* Pt5In (C2/m): r2SCAN meta-GGA cell length a 4.883 Å, lattice constant b 8.560 Å, c-axis length 4.844 Å, calculated density 18.96 g/cm³, avg. NN distance rNN 2.804 Å, mean separation ⟨d⟩ between indium and its 12 closest neighbors 2.828 Å
* CsIrS2 (P63/mmc): r2SCAN meta-GGA cell length a 3.768 Å, c-axis length 14.61 Å, calculated density 7.196 g/cm³, avg. NN distance rNN 2.665 Å
* ZnGa2PbN4 (Pmm2, orthorhombic): optPBE-vdW E_form 0.0 eV atom⁻¹
* In2GaAsSb2 (P-4m2, tetragonal), at 2 GPa: DFT (PBEsol) (remark: without LO-TO splitting) highest Γ-point phonon frequency 224 1/cm
* Mg2Zn3CdSe2Te4 (C2): DFT-LDA (remark: doubtful: it includes the strain energy of another functional's geometry) MgZn2SeTe2–MgCd2SeTe2 mixing energy (Imm2 endmembers as reference) 4.693 meV/atom
* ZnIr2Se4 (Fd-3m): DFT-LDA V/N 20 A^3/atom
* KAlO2 (Pna21, orthorhombic), on the lattice of AgAlO2: DD-r2SCANH computed Eg^dir 8.502 eV
* Mg2ZnCdPt2O8 (Imm2, orthorhombic), +0.5% uniaxial strain along [010]: MACE-MPA-0+D3(BJ) (machine-learned potential) V/N 12 A^3/atom
* Na2LaBiS4 (P2/m, monoclinic): PET-OMat-S (machine-learned potential) V/N 25 A^3/atom
* Ta2Cu (I4/mmm, tetragonal): N12 density of states within about 0.2 eV of the Fermi energy 0.704 states/eV per atom, average Fermi velocity 5.048 10⁵ m/s
* MgSc3Ir2 (P4/mmm, tetragonal): r2SCAN meta-GGA room-temperature resistivity 17 micro-ohm cm
* ZrPdAl (Imma, orthorhombic): DFT (PBEsol) computed bandgap 0.0 eV